DFT (PBEsol) run on CSi3 (P-4m2), As substituting for C, 12.5% As finished: density of states within about 0.4 eV of the Fermi level = 0.110 states/eV per atom
DFT (PBEsol) run on MoAg (P21/m, No. 11), (010) surface, 12.3 Å slab finished: work function = 4.6 eV
DFT (PBEsol) run on Fe8Co4NiPd3 (Pmm2, No. 25) finished: volume = 12 Å³/atom
DFT (PBE) run on PdNiSi (P-62m, No. 189), (10-10) surface, 15.9 Å slab finished: mean distance to the nearest neighbour = 2.360 Å, distance between the film's outermost nuclei = 14.61 Å, shortest distance between two atoms = 2.280 Å